Calculated properties

Crystal	Symmetry	Method	Spin polarisation of the current, negative for the minority spin [%]	Lowest plasma frequency of any direction [eV]	Highest plasma frequency of any direction [eV]	Resistivity times mean free path [10⁻¹⁶ Ω m²]	Resistivity times mean free path, along the best axis [10⁻¹⁶ Ω m²]	Resistivity times mean free path, along the worst axis [10⁻¹⁶ Ω m²]
Hf5Te4	I4/m	r2SCAN	0.00	2.68	2.71	24.0	23.4	24.3
Ag$_4$Al$_3$Zn	#187	r2SCAN	0.00	6.08	6.68	13.4	12.0	14.2